{"formula": "reaction Ru(cymene)(tmm)* → Ru(cymene)* + tmm* on Ru(0001) precovered with 1.9 tmm per nm²", "case": "1.59 nm² cell, cymene: p-cymene, tmm: trimethylenemethane", "xc": "RPBE//rev-vdW-DF2", "remark": "only an estimate, as no saddle converged", "transition-state energy relative to the gas-phase reactant [eV]": 3.89}
{"formula": "the reaction HCOOH* → COOH* + H* on Mo(321) precovered with 7.2 Cl per nm²", "case": "1.11 nm² cell", "xc": "optB88-vdW//rev-vdW-DF2", "remark": "the same calculation in rev-vdW-DF2 missed its lab check on clean surfaces' barriers; the barrier may be too high, as the path starts above the reactants' lowest state; any barrier to entering the layer is left out", "transition-state energy relative to the gas-phase reactant [eV]": -0.39}
{"formula": "the reaction AlH3(N(CH3)3)* → AlH3* + N(CH3)3* on Ir(111) precovered with 3.1 acac per nm²", "case": "1.61 nm² cell, acac: acetylacetonate", "xc": "optB88-vdW//rev-vdW-DF2", "remark": "the same calculation in rev-vdW-DF2 missed its lab check on clean surfaces' barriers; the layer has a lower arrangement that the search missed; the barrier may be far too high, as the path may not begin at the reactant's lowest pose; the layer rearranges into a higher form than its reference, and a lower one may exist; the search may have missed a lower arrangement of the layer; any barrier to entering the layer is left out; only an estimate, as no saddle converged", "transition-state energy relative to the gas-phase reactant [eV]": -1.81}
{"formula": "reaction Rh(EtCp)(cod)* → Rh(EtCp)* + cod* on Rh(111) precovered with 5.7 CO per nm²", "case": "1.57 nm² cell, cod: 1,5-cyclooctadiene", "xc": "r²SCAN+rVV10//rev-vdW-DF2", "remark": "the same calculation in rev-vdW-DF2 missed its lab check on clean surfaces' barriers; the barrier may be too high, as the path starts above the reactants' lowest state; any barrier to entering the layer is left out; DFT didn't follow the whole path; the slab's lower magnetic state isn't used", "transition-state energy relative to the gas-phase reactant [eV]": -1.08}